DFT results

At the r2SCAN on HSE06 geometries level, the N(O)-N(O) associate in monoclinic ZrO2 (charge +3, spin 1/2, on the O site with 3 Zr at a mean 2.09 Å and the O site with 3 Zr at a mean 2.09 Å, about C1 symmetry, nucleus: O with 4 Zr at 2.10 to 2.39 Å, 2.72 Å from the atom with the most spin) shows an electric quadrupole interaction constant eQV_zz/h of O-17 of 0.71 MHz and a spin density integrated over the atom's Voronoi cell of 0.009 electrons.
According to r2SCAN on HSE06 geometries, the W(Hf)-Al(Zr) associate in HfZrO4 [Pc] (polar orthorhombic phase, Hf and Zr in alternate (001) planes, charge 0, spin 1/2, about C1 symmetry, nucleus: O with 1 W at 1.97 Å, 1 Hf at 2.19 Å and 1 Zr at 2.26 Å, 1.97 Å from the atom with the most spin) has an electric quadrupole interaction constant eQV_zz/h of O-17 of 2.83 MHz and a spin density integrated over the atom's Voronoi cell of 0.040 electrons.
According to r2SCAN on HSE06 geometries, the Cu(i)-Si(Hf) associate in monoclinic HfO2 [P2_1/c] (charge +2, spin 1/2, about C1 symmetry, nucleus: O with 1 Si at 1.84 Å, 1 Cu at 1.91 Å and 2 Hf at 2.40 to 2.42 Å, 1.91 Å from the atom with the most spin) has an electric quadrupole interaction constant eQV_zz/h of O-17 of 5.05 MHz and a spin density integrated over the atom's Voronoi cell of 0.116 electrons.
According to r2SCAN on HSE06 geometries, Ir on Al's site in alpha-Al2O3 [R-3c] (charge -3, spin 1/2, about C1 symmetry, nucleus: O with 3 Al at 1.80 to 1.87 Å and 1 Ir at 2.25 Å, 2.25 Å from the atom with the most spin) (remark: this charge is never the stable one; the sign means little, as η is near 1) has an electric quadrupole interaction constant eQV_zz/h of O-17 of 1.24 MHz.